First-principles data

We ran GGA-PBEsol on Sr2Lu2O5 in P4/mmm and found that its formation energy is -3.10 eV/atom.

We ran GGA-PBEsol on VAlO3 in P63/mmc (spins up-up-down-down) and found that its largest spin moment on one atom is 1.850 μB, its energy relative to the parallel start is 0.055 meV per V atom and its density of states within about 0.4 eV of the Fermi level is 0.532 states/eV per atom.